Computed values

[r2SCAN+rVV10] AlN(10-10) clean surface, reaction H2 → H* + H* (dissociative adsorption), slab model with a 0.93 nm² lateral cell: H–N distance for the bond formed in the reaction, in the product = 1.02 angstrom, H–Al distance for the bond formed in the reaction, in the product = 1.62 angstrom
[r2SCAN+rVV10] otherwise adsorbate-free InN(10-10) surface, reaction CH3* → CH2* + H* (decomposition of an adsorbed fragment; the group's H moves to a surface N atom that is three or more bonds from its site, and its C atom bonds to a surface In atom that is two bonds from its site) at two bonded surface atoms (In-CH3 and N-H), slab model with a 1.61 nm² lateral cell: H–N distance for the bond formed in the reaction, in the product = 1.02 angstrom, C–In distance for the bond formed in the reaction, in the product = 2.25 angstrom